Simulation summary

[r2SCAN] GeIrSe in P21, No. 4: nearest neighbours (Ge–Ir) = 2.40 Å, nearest neighbours (Ir–Se) = 2.45 Å